We ran HSE06 on r²SCAN geometries on Mg-doped AlSb (F-43m, 6.25% of Al sites substituted, 1.1×10²¹ cm⁻³) (periodic array of neutral dopants, at the undoped r2SCAN+rVV10 lattice, no spin-orbit coupling) (remark: not checked against measurements) and found that its Fermi level depth below the valence band maximum (undoped host, rigid-band approximation, same hole concentration) is 0.277 eV and its N(EF) of the undoped host with rigid bands at the same hole concentration is 6.1e+21 per eV per cm³. When intact adsorbed Ta(NtBu)(NEt2)3 on bare (0001) face of beta-Si₃N₄ (coverage 0.67 per nm²) is calculated with r²SCAN on r²SCAN+rVV10 geometries (remark: the surface is metastable, as it has a lower form), the adsorbate-induced VL shift vs. the surface before adsorption is -1.79 eV. When gaseous InH2(NH2) (name: amidodihydridoindium) is calculated with binary-encounter-Bethe (BEB) theory on G0W0 levels//ωB97X-D3(BJ) (remark: not checked against measurements), the total electron-impact ionization cross section at 10 eV is 0.0882 Å², the total electron-impact ionization cross section at 12 eV is 0.568 Å², the total electron-impact ionization cross section at 15 eV is 1.63 Å², the total electron-impact ionization cross section at 20 eV is 3.40 Å², the total electron-impact ionization cross section at 30 eV is 5.74 Å² and the total electron-impact ionization cross section at 50 eV is 7.76 Å². When CH₃I* → CH₃* + I* on the Si-terminated Mo₅Si₃(110) surface is calculated with rev-vdW-DF2 (remark: this method missed its lab check), the ETS − EIS, with the adsorbed reactant as initial state is 0.72 eV and the apparent activation energy relative to the gas-phase reactant is -0.20 eV. We ran HISS on the (Vac_Al + Ca_Al) complex in wurtzite aluminium nitride (net spin 1 μB at charge -1 and 2 μB at charge -2, in a metastable form at charge -2) (remark: the pair isn't bound at some charges; such values missed their lab check) and found that its reorganisation energy λ for q = -1, starting at the q = -2 equilibrium geometry is 1.34 eV, its Huang–Rhys factor in charge state -1, starting from the geometry of charge state -2 is 27, its effective phonon frequency ħΩ for charge state -1 in the -1/-2 configuration coordinate diagram is 45 meV, its reorganisation energy λ for q = -2, starting at the q = -1 equilibrium geometry is 1.33 eV, its Huang–Rhys factor in charge state -2, starting from the geometry of charge state -1 is 26 and its effective phonon frequency ħΩ for charge state -2 in the -1/-2 configuration coordinate diagram is 47 meV. When the reaction CoCp(CO)2* → Co(cyclo[CCHCHCHCH])(CO)2* + H* on Co/Si-terminated CoSi(100) precovered with 6.4 Cl per nm² (1.56 nm² cell) is calculated with optB88-vdW//rev-vdW-DF2 (remark: the same calculation in rev-vdW-DF2 missed its lab check on clean surfaces' barriers), the ΔΔE_TS (covered − clean, each vs. gas phase) is 1.52 eV. We ran r²SCAN on O diffusion along the coincidence interface of Ru(0001) with N-terminated WC-type TaN(0001) (matched at 16:13 surface cells, rotated by 13.9°, TaN strained by 2.2% and 2.2%) (remark: this method missed its lab check; an idealized interface) and found that its [2-1-10] diffusion activation energy, migration plus any defect formation is 2.62 eV, its [01-10] diffusion activation energy, migration plus any defect formation is 2.62 eV, its activation energy difference relative to bulk diffusion, along the easiest direction is 1.48 eV and its effective boundary activation energy with segregation, Qgb + E_seg, minus the bulk activation energy (lowest-Q direction) is -0.62 eV. When Ruᵢ in ZB gallium monoarsenide (net spin 1 μB at charge +1 and 2 μB at charge 0) is calculated with DD-r²SCAN (remark: the carrier changes its orbital on the way; from an extrapolated curve; such barriers missed their lab check, and real ones can be far lower), the ΔEb for hole capture, q = 0 (classical, from potential energy curves along the configuration coordinate) is 0.17 eV. When loss of CH₃CH(CH₂)CH₃ from cyclopentadienyl Al(CH₃CH(CH₂)CH₃)2(Cp)* to give Al(CH₃CH(CH₂)CH₃)(Cp)* and CH₃CH(CH₂)CH₃* on the Al termination of NiAl(100) is calculated with harmonic transition-state theory on r²SCAN+rVV10//rev-vdW-DF2 (remark: the same calculation in rev-vdW-DF2 missed its lab check on barriers; a bond is so stretched that an adsorbate may be little more than its pieces; an adsorbate's ring lies on the surface, and has nearly left its metal), the log10 k_fwd (s⁻¹) at 200 °C is 6.1, the log10 k_fwd (s⁻¹) at 300 °C is 7.2 and the log10 k_fwd (s⁻¹) at 400 °C is 7.9. When the Ru(0001) surface step N₂H₄(a) → NH₂NH(a) + H(a) (1.9 MeCp/nm² preadsorbed) (1.59 nm² cell) is calculated with optB88-vdW//rev-vdW-DF2 (remark: not checked against measurements), the energy change of the surface reaction, each species adsorbed on its own is -0.85 eV. When the etch step (*O)SiF3 + HF(g) + NH3(g) → *OH + NH3(g) + SiF4(g) (HF breaking the last Si-O back bond, with NH3 as the proton's relay; once the site has reacted with 2 HF) on α-quartz SiO2(10-10) with 7.6 vicinal silanols per nm² (1.31 nm² cell) is calculated with RPBE//r²SCAN+rVV10 (remark: r2SCAN+rVV10 missed its lab check on barriers; a better way to the gas may need less; a higher saddle may lie on the way; a proton is already shared or passed in the adsorbed state), the overall energy barrier (largest increase from any state to a subsequent one, including desorption) is 1.48 eV. We ran rev-vdW-DF2//r²SCAN+rVV10 on the ligand transfer F* + SiBr4 → Br* + SiFBr3, which hands Br to a top Li atom (originally bonded to 5 F) on (100) surface of LiF (1.18 nm² cell) (remark: r2SCAN+rVV10 missed its lab check on barriers; the saddle may be that of another motion) and found that its activation barrier relative to the adsorbed state is 0.93 eV, its ΔETS (relative to the separated reactants) is 0.59 eV, its reverse reaction barrier with the products still adsorbed is 1.04 eV and its overall barrier including desorption (largest rise from any state to a later one) is 0.93 eV.